Simulation summary

aqueous [La(C3H2O4)(OH)(H2O)6], distorted dodecahedral, singlet, ligand bound by 1 carboxyl O; ligand, in any protonation state: malonate
functional: ωB97M-V/SMD//B3LYP-D4 with no outer waters
La–ligand Wiberg bond order (carboxyl O donor): 0.34
WBO(La–OH): 0.51
lowest Wiberg index between lanthanum and an aqua ligand: 0.17
highest WBI among the La–H2O bonds: 0.25